DFT results

1. zinc-blende boron phosphide (F-43m), silver-on-boron substitution (Ag_B): DD-RSH-CAM Ag–P nearest-neighbour bond length for charge +2 2.25 Å, off-centre displacement of the Ag atom at charge +2 0.23 Å, Ag–P nearest-neighbour bond length for charge +1 2.26 Å, off-centre displacement of the Ag atom at charge +1 0.15 Å, Ag–P nearest-neighbour bond length for charge 0 2.25 Å, off-centre displacement of the Ag atom at charge 0 0.11 Å